Q: What does PBEsol give for Ni3Sn2Sb2 (Cm) (+1.5% biaxial strain in the (001) plane)?
A: The density of states within about 0.2 eV of the Fermi energy is 0.430 states/eV per atom, the strain energy is 4.318 meV/atom and the average in-plane normal stress (+ tensile, − compressive) is 2.605 GPa.

Q: What does PBE give for InGa2Bi3 (I-4m2) (+1% biaxial strain in the (001) plane)?
A: The density of states within about 0.2 eV of the Fermi energy is 0.144 states/eV per atom, the strain energy is 0.958 meV/atom and the average in-plane normal stress (+ tensile, − compressive) is 0.438 GPa.

Task: estimate the PBEsol result for tungsten diarsenide (WAs2) (I4/mmm).
Answer: density of states within about 0.2 eV of the Fermi energy 0.657 states/eV per atom and ⟨v_F⟩ 5.275 10⁵ m/s

Q: What does LAK give for RhIrO4 (Cmmm)?
A: The density of states within about 0.2 eV of the Fermi energy is 0.510 states/eV per atom.